Calculated properties

1. gaseous Mo(PF3)⁻, quartet, anion of: (trifluorophosphine)molybdenum: r2SCAN-D4//ωB97X-D3(BJ) (remark: the doublet is spin-contaminated, so the true gap may differ much; a ground state's spin is unsure) doublet-state electronic energy with respect to the quartet state 0.14 eV